Crystal  Space group  Case  Functional  Remark  Result
gaseous ScCl2(SH)  -  name: dichloro(sulfanyl)scandium  ωB97M-V//ωB97X-D3(BJ)  -  ΔE_relax (cation, neutral geometry → cation geometry) -0.63 eV; energy change on structural relaxation of the anion after vertical electron attachment -0.27 eV
amorphous InGaZnO4 with a low mass density of 5.24 g cm⁻³  -  O atom (bonded to 4 In; 3.46 Å from the defect) at an O vacancy (charge 0; the missing O was bonded to 1 In and 2 Zn; nearest metals In at 1.7 Å, Zn at 1.7 Å, Zn at 2.9 Å, Ga at 3.1 Å and Ga at 3.3 Å)  r²SCAN  such values missed their lab check; a learned potential made the glass  ¹⁷O C_Q 1.76 MHz; asymmetry parameter η of the electric field gradient tensor 0.36
aqueous Si(OH)F2-OSiH3 + F⁻ reaction (Si–O cleavage, SiO2 cluster model)  -  no further explicit waters, etchant at 1 mol/L, associative path  ωB97M-V/SMD//B3LYP-D4  this method missed its lab check; with so few waters the separated reactants lie too high, so the etchant seems too reactive  ΔG‡(25 °C, largest rise from reactants or any earlier minimum) 93.3 kJ mol⁻¹; log10 of the Eyring rate constant per bond (s⁻¹) at 25 °C and 1 M etchant -3.5
pristine NiSi(010) in the Pnma setting with b as the smallest lattice parameter  -  surface Ni atom (bonded to 5 Si, and to Mg of the adsorbate; 0.1 Å below the adsorbate-free surface's top heavy atom) beside intact adsorbed MgCp2, adsorbed at a surface density of 0.89 × 10¹⁴ per cm²  r2SCAN ΔSCF on r2SCAN+rVV10 geometries  its lab check passed, but had no case like this; the thin slab distorts; the surface is metastable, as it has a lower form; partly dissociated, with a bond stretched by over 18%; at best metastable, as a reacted form is lower  Ni 2p3/2 CLS relative to the substrate component -0.57 eV; Ni 2p3/2 core-level shift excluding final-state screening, relative to the same line of the substrate -0.59 eV; final-state contribution to the Ni 2p3/2 core-level shift relative to the substrate peak 0.02 eV
cyclo[C(C)CHCHC(CC)CHCH]* + O* → cyclo[C(C)CCHC(CC)CHCH]* + OH* on Ru(0001)  -  -  r2SCAN+rVV10//rev-vdW-DF2  the same calculation in rev-vdW-DF2 missed its lab check; the barrier may be too low, as DFT didn't follow the whole path  activation barrier with respect to the separately adsorbed reactants 2.07 eV
clean molybdenum (110) surface  -  reaction SiH2(NEt2)2 → SiH(NEt2)2* + H* (SiH2(NEt2)2 = bis(diethylamino)silane) at a full inhibitor layer of (dimethylamino)trimethylsilane (bound by SiMe3(NMe2) → SiC5H14N* + ½ H2; 2.0 per nm²), less one molecule per cell,, supercell area of 1.54 nm²  r2SCAN+rVV10  not checked against measurements  ETS relative to the separated reactants -3.31 eV; transition-state energy relative to the adsorbed state 0.11 eV; reaction energy with the products still adsorbed, referenced to the separated reactants -3.68 eV
alpha-quartz SiO2  P3221  interstitial Ir, charge +1, spin 1, about C2 symmetry, nucleus: Si with 4 O at 1.59 to 1.67 Å, 2.87 Å from the atom with the most spin, mean of 2 alike  HSE06  -  Voronoi atomic spin population ρ 0.000 electrons; p-orbital spin population in the atom's PAW sphere -0.001 electrons
gaseous TiCl2(NMe2)⁺  -  singlet, cation of: dichloro(dimethylamido)titanium  ωB97X-D3(BJ)  -  energy of zero-point vibrations 2.335 eV
amorphous phase of In-Ga-Zn-O with 1:2:1 cation stoichiometry  -  Ga atom (bonded to 4 O at 1.82 to 1.87 Å), pristine, quenched model 1  LAK on r2SCAN geometries  such values missed their lab check; a learned potential made the glass; the sign means little, as η is near 1  ⁷¹Ga NMR quadrupolar coupling parameter C_Q -13.4 MHz
reaction SiCl3CH2CHCH2* → CH2CHCH2* + SiCl3* on Si-terminated MnP-type RhSi(011) (axes b < a < c)  -  -  harmonic transition-state theory on r2SCAN+rVV10//rev-vdW-DF2  the same calculation in rev-vdW-DF2 missed its lab check on barriers  log10(k1/s⁻¹), forward step, T = 200 °C -2.2; log10(k1/s⁻¹), forward step, T = 300 °C 0.6; log10(k1/s⁻¹), forward step, T = 400 °C 2.7; log10(k_rev/s⁻¹) at 300 °C, per site at unit coverages -7.6; log10 of the reaction probability per incident gas molecule at 300 °C -8.0
hydrogenation of hfac* by N2H4* to hfacH* and NH2NH* on Rh(111)  -  Hhfac: hexafluoroacetylacetone (enol), hfac: hexafluoroacetylacetonate  rev-vdW-DF2  not checked against measurements  reaction energy relative to isolated adsorbed species, without coadsorbate interactions -0.34 eV
bare Ru(0001) against SiOCH (modelled by methylated amorphous SiO2 with 2.8 Si-CH3 and 1.4 OH per nm²)  -  initial uptake of tricarbonyl(1,3-cyclohexadiene)ruthenium after the inhibitor acetylacetone (enol) (100 Pa; a full layer wherever it stays), precursor gas at 10 Pa  transition-state theory on r2SCAN+rVV10 (no better than guessing on published processes)  this method missed its lab check on sticking probabilities; first steps on ideal surfaces, not a film's selectivity; one patch of a glass that a learned potential made; the limits are for a further step that takes 1 s or no time; the slab may have a lower form; this approach missed its lab check on selectivity; uptake on Ru(0001) is rough  lower bound on log10(r_uptake on Ru(0001) / r_uptake on SiOCH) at 150 °C -0.5; lower bound on log10(r_uptake on Ru(0001) / r_uptake on SiOCH) at 250 °C -0.4; lower bound on log10(r_uptake on Ru(0001) / r_uptake on SiOCH) at 350 °C -0.2; upper limit of the log10 uptake-rate ratio Ru(0001)/SiOCH at 150 °C 0.5; upper limit of the log10 uptake-rate ratio Ru(0001)/SiOCH at 250 °C 1.7; upper limit of the log10 uptake-rate ratio Ru(0001)/SiOCH at 350 °C 1.3
Pt(111)/wz-Al0.67Sc0.33N(0001)/Pt(111) heterostructure under short-circuit conditions  -  8 cation planes thick, ordered alloy with zigzag chains of the rarer cation, fcc Pt strained to fit the film, abrupt single-domain model, with 1/3 N removed for each outermost cation at its top interface, polarized away from the top interface, at the interface that the polarization points away from  r2SCAN+rVV10  not checked against measurements  areal density of Sc(film)–Pt(electrode) contacts 21.7 per nm²; min. contact length (film Sc to electrode Pt) 2.58 Å; ⟨d⟩ of Sc(film)–Pt(electrode) contacts 3.31 Å
H loss from cyclo[CCH(O)CHCH2CHCH]* to the surface, giving cyclo[CCH(O)CHCHCHCH]* + H*, on Ir(211)  -  -  r2SCAN+rVV10//rev-vdW-DF2  the same calculation in rev-vdW-DF2 missed its lab check  Ea from the adsorbed reactant 0.60 eV
bare hexagonal La2O3(0001)  -  reaction La(OCH3)* + CH3OH(g) → La(OCH3)2* + H* (on O) at a top La atom (originally bonded to 6 O), 1.20 nm² cell  ωB97M-V//r2SCAN+rVV10  not checked against measurements  reaction energy of the ligand uptake step -1.43 eV
amorphous phase of In-Ga-Zn-O with 2:2:1 cation stoichiometry  -  O atom (bonded to 1 In and 2 Ga at 1.84 to 2.12 Å) (the lower in coupling of 2 such), pristine, quenched model 4  LAK on r2SCAN geometries  such values missed their lab check; a learned potential made the glass  ¹⁷O C_Q 5.15 MHz